Computed values

formula & system & method & remark & elastic modulus C44 [GPa] & elastic modulus C55 [GPa] & elastic modulus C66 [GPa] \\
\hline
Ca-doped polar orthorhombic ZrO$_{2}$ (Pca2₁) with Ca on 3.12% of cation sites and charge-compensating vacancies on 1.56% of O sites & (111) film at -1% biaxial strain, one quasi-random Zr31CaO63 cell, single domain, axis 1 the long one and 3 along the polarization as counted from fluorite & r2SCAN+rVV10 & not checked against measurements & 85 & 85 & 118 \\
Sr-doped polar orthorhombic ZrO$_{2}$ (Pca2₁) with Sr on 6.25% of cation sites and charge-compensating vacancies on 3.12% of O sites & (111) film at 0% biaxial strain, one quasi-random Zr30Sr2O62 cell, single domain, axis 1 the long one and 3 along the polarization as counted from fluorite & DFT (LDA) & not checked against measurements & 81 & 76 & 102 \\